DFT results

Q: What does DD-r2SCANH with spin-orbit coupling give for rhombohedral TlNi2S3 (thallium nickel sulfide) [R-3m]?
A: The theoretical band gap is 0.85 eV.

Q: What does r2SCAN+rVV10 give for tetragonal Cs2TlHgBr4Cl2 [I4/mmm]?
A: The magnetic moment is 0.00 μB/atom.

Task: estimate the r2SCAN+rVV10 result for tetragonal K4Ba2As2O [I4/mmm].
Answer: magnetic moment 0.00 μB/atom

Q: What does PBEsol give for Cr3Si-type V3Pt?
A: The magnetic moment is 0.00 μB/atom.